{"compound": "Ge4 Pt3 Ru1 Sr2", "space_group": "#115", "method": "DFT-r2SCAN", "4d orbital population per Ru atom (occupied states)": 7.6, "occupied Ru 4d band centre relative to E_F [eV]": -2.19, "5d orbital population per Pt atom (occupied states)": 9.0, "occupied Pt 5d band centre relative to E_F [eV]": -3.90, "4s orbital population per Ge atom (occupied states)": 1.5, "occupied Ge 4s band centre relative to E_F [eV]": -9.03}
{"compound": "Na3TiP3O9N", "space_group": "P1", "method": "r2SCAN+U", "d_NN(P–O) [angstrom]": 1.50, "d_NN(P–N) [angstrom]": 1.72, "d_NN(Ti–O) [angstrom]": 1.98, "d_NN(Na–O) [angstrom]": 2.31}